Task: estimate the r²SCAN result for GdLuO3 (Pba2, No. 32).
Answer: bulk elastic modulus 152 GPa

Task: estimate the r²SCAN result for B4SSc3 (R-3m, No. 166) (spin-orbit: if heavy).
Answer: ρph(300 K) along the best-conducting direction (r2SCAN, SOC-corrected where applicable) 18.33 micro-ohm cm, resistivity along the most resistive direction divided by that along the least resistive (r²SCAN, any spin-orbit correction included) 1.29, phonon contribution to the resistivity at 77 K from Ziman's formula with the r2SCAN functional and any spin-orbit coupling (SOC) correction 0.74 micro-ohm cm, temperature coefficient of resistivity (TCR) due to electron-phonon scattering at 300 K 0.513 % per K, Drude momentum relaxation time of electrons at 300 K in r2SCAN, with any spin-orbit coupling correction included 15.3 fs and Drude plasma energy at the r2SCAN level, with any correction for the spin-orbit interaction 4.02 eV

Q: What does r²SCAN give for ordered Mg0.5Zn0.5Cl2 (P2/m, No. 10)?
A: The mean atomic volume is 23 Å³/atom.

Q: What does r²SCAN+U give for BeCo2O4 (Fd-3m, No. 227)?
A: The ρ is 5.60 g/cm^3 and the E_hull (compound itself excluded from the hull) is 14 meV/atom.